First-principles data

According to GGA-PBEsol, the band of the Hf-N stretch of N bonded to two C, Hf and Zn (mixed with the skeletal bend at N bonded to two C, Hf and Zn; skeletal bend at Zn bonded to N and three O; one mode per cell) at the reacting site after the step Zn-O-H* + Hf(NMe2)4 → Zn-O-Hf(NMe2)3* + HNMe2 (earlier: ZnMe2 binds at O-H and loses Me as CH4, then H2O replaces the grafted group's Me with OH, releasing CH4) on OH-terminated α-cristobalite SiO$_2$(101) with 4.9 single Si-OH groups per nm² (simulation cell of 1.6 nm²) (remark: such values missed their lab check in r2SCAN+rVV10; the product may have lower forms) has a vibrational frequency in the harmonic approximation of 478 cm⁻¹.